{"formula": "C2H4(ads) → CH2CH(ads) + H(ads) on Si-terminated NiSi2(111)", "xc": "harmonic transition-state theory on rev-vdW-DF2", "remark": "this method missed its lab check on barriers", "log10 of the forward rate constant in s⁻¹ (200 °C)": -0.3, "log10 of the forward rate constant in s⁻¹ (300 °C)": 2.0, "log10 of the forward rate constant in s⁻¹ (400 °C)": 3.6, "log10 of the backward rate constant in s⁻¹ (300 °C, per site at unit coverages)": 3.9, "log10 of the reaction probability per collision from the gas (300 °C)": -5.5}